Formula & Symmetry & Theory & Calculated energy gap [eV] \\
\hline
In6AlGaAs8 (indium aluminum gallium arsenide) & Amm2 & HSE06 & 0.76 \\